- monoclinic ZrO2 in P21/c, La on Zr's site next to N on O's site, charge +3, spin 1/2, on the O site with 3 Zr at a mean 2.09 Å, about C1 symmetry, nucleus: Zr with 7 O at 2.04 to 2.31 Å, 3.08 Å from the atom with the most spin: HSE (remark: the isotropic part is numerically unsure by about 3 MHz; the isotropic part lacks core polarization) principal ⁹¹Zr hyperfine value (smallest in size) -12.9 MHz, principal ⁹¹Zr hyperfine value (middle in size) -13.2 MHz, principal ⁹¹Zr hyperfine value (largest in size) -20.2 MHz
- amorphous phase of In-Ga-Zn-O with 2:1:3 cation stoichiometry, O atom (bonded to 3 In and 1 Zn; to 3 In without the defect; 2.98 Å from the defect) at an O vacancy (charge +2; the missing O was bonded to 3 In and 1 Zn; nearest metals Zn at 2.1 Å, In at 2.2 Å, In at 2.4 Å, In at 2.6 Å and In at 3.5 Å): r²SCAN (remark: not checked against measurements; a learned potential made the glass; includes a lasting rearrangement of the glass; without the cell's charged background, about 0.2 eV higher per unit of positive charge; with the core hole its sign may differ) initial-state O 1s binding-energy shift (relative to its element's mean in the defect-free film) 0.11 eV, initial-state O 1s binding-energy shift (relative to the same atom without the defect) 0.36 eV